{"compound": "silicon (100)-(2×1) with a single chlorine on each dimer atom", "system": "etch step (*Si)2SiCl2 → the surface without it + SiCl2(g) (SiCl2 leaving; once the site has reacted with 1 Cl2), cell area 1.18 nm²", "method": "transition-state theory on HSE06-D3(BJ)//r2SCAN+rVV10", "remark": "r2SCAN+rVV10 missed its lab check on barriers; includes the strain of a crowded layer; the products lie above the transition state", "log10 of the rate coefficient for barrier crossing in s⁻¹ at 25 °C": -10.4, "log10 of the rate coefficient for barrier crossing in s⁻¹ at 250 °C": 0.2, "log10 of the rate coefficient for barrier crossing in s⁻¹ at 600 °C": 5.8}
{"compound": "α-cristobalite SiO2(101) with 4.9 single silanols per nm²", "system": "reaction O-TaCl4* + AlMe3 → O-TaMeCl3* + AlMe2Cl (ligand swap with a co-reactant; following O-H* + TaCl5 → O-TaCl4* + HCl; the grafted Ta is bonded to one O and one OH of the surface), 1.63 nm² cell", "method": "transition-state theory on HSE06-D3(BJ)//r2SCAN+rVV10", "remark": "not checked against measurements; the products lie above the transition state", "lg(k/s⁻¹), adsorbed state → TS, at 100 °C": 9.1, "lg(k/s⁻¹), adsorbed state → TS, at 200 °C": 9.7, "lg(k/s⁻¹), adsorbed state → TS, at 300 °C": 10.1, "lg(k/s⁻¹), adsorbed state → TS, at 400 °C": 10.4}